Calculated properties

With PBEsol, we obtain for YFeSi (P4/nmm) a formation energy of -0.7 eV per atom.
With r²SCAN, we obtain for NaAcRe2O6 (Pmma) a calculated density of 9.51 g cm⁻³, an energy relative to competing phases of 121 meV/atom and an E<sub>coh</sub> of 5.85 eV per atom.
With PBEsol, we obtain for PbHgF<sub>6</sub> (R-3, No. 148) a formation energy of -1.7 eV per atom.
Calculations on ZrNi<sub>4</sub>Sn (F-43m, No. 216) with r²SCAN yield a net magnetic moment μ of 0.1 μ_B/atom.
Calculations on LiAgI<sub>2</sub> (I4<sub>1</sub>/amd, No. 141) with HSE06 yield a calculated direct band gap of 3.67 eV.
Calculations on cadmium dolomite (Mg<sub>0.5</sub>Cd<sub>0.5</sub>CO<sub>3</sub>) with G₀W₀@r2SCAN yield a calculated minimum direct gap minus fundamental gap from G0W0, excluding exciton binding of 0.79 eV.
With PBE, we obtain for Ca<sub>2</sub>As (I4/mmm, No. 139) a calculated density of 3.11 g cm⁻³, an energy relative to competing phases of 43 meV/atom, an E<sub>coh</sub> of 3.21 eV per atom and a D(E<sub>F</sub>) of 0.29 per eV per atom.
With r²SCAN, we obtain for ordered ZrSn<sub>0.5</sub>Ge<sub>0.5</sub>Te (P4/nmm, No. 129) a formation energy of -0.8 eV per atom.
With r²SCAN, we obtain for Li<sub>5</sub>Ni<sub>3</sub>O<sub>8</sub> (P-1, No. 2) (remark: the magnetic order is undecided) a site magnetic moment (max.) of 1.25 μB, a spontaneous magnetization of 0.06 T, an abs((N_↑ − N_↓)/(N_↑ + N_↓)) at E<sub>F</sub> of 43 % and a lowest energy among non-FM spin configurations, referenced to FM of -2 meV per magnetic atom.
With r²SCAN, we obtain for CaLa<sub>3</sub>Ni<sub>4</sub>O<sub>12</sub> (P-42m, No. 111) a net magnetic moment μ of 0.1 μ_B/atom.
Calculations on MnScO3 (P63/mmc) with r2SCAN+U yield a formation energy of -3.0 eV per atom.
Calculations on zinc-blende ZnS (F-43m) with r²SCAN yield a calculated density of 4.13 g cm⁻³, an energy relative to competing phases of -599 meV/atom and an E<sub>coh</sub> of 3.19 eV per atom. Measurements on it find a density of 4.087 g/cm³ (cubic, 298 K) and a cohesive energy of 609 kJ/mol (zinc blende).